Calculated properties

PW91 predicts that GeSi$_2$ (P3m1) (ε = +2% along [0001], all other strain components zero) has a hole mass (harmonic mean over directions) of 0.153 m_e, an energy relative to the unstrained cell of 4.467 meV/atom and a uniaxial stress, positive in tension of 3.310 GPa.

PBE0 predicts that PtSe$_4$Zr (P2/m) (+3% [100] uniaxial strain) has a computed band gap of 0.97 eV.

DFT-PBEsol gives Sr2HfPbO6 (Fm-3m) a bulk modulus of 150 GPa.

DFT-PBE gives PdPtSi$_4$Ti$_2$ (Pm) (-3.6% (100) biaxial strain) a volume of 15.6 Å³/atom.

DFT-HSE06 predicts that GaO$_7$ScSi$_2$ (C2) has a computed smallest direct gap of 5.853 eV.

DFT-PBEsol predicts that an ultrathin sheet of O$_4$TeZn has an electron affinity of 6.05 eV.

HSE06@PBE gives GeN$_8$Si$_5$ (I$\bar{4}$) (+3% (100) biaxial strain) a computed smallest direct gap of 5.070 eV.

DFT-PBE gives Al$_2$As$_2$BP (Imm2) a volume of 19.1 Å³/atom.

DFT (LDA) predicts that ZnHgSeTe (Pmm2) (+4.5% biaxial strain in the (001) plane) has a volume of 28.2 Å³/atom.

DFT-HSE06 predicts that FeO$_6$Sr$_2$Ti (P4/mmm) has a largest spin moment on one atom of 3.408 μB.

r2SCAN+rVV10 gives NbO$_4$W (Pmn2$_1$) a density of states within about 0.4 eV of the Fermi level of 0.391 states/eV per atom.

DFT-PBE gives Ga$_2$In$_2$SeTe$_3$ (Fmm2) (+1.8% shear deformation between [010] and [100]) a mean distance to the nearest neighbour of 2.769 Å, a shortest distance from Se to its first shell of neighbours of 2.466 Å and a longest distance from Se to its first shell of neighbours of 2.466 Å.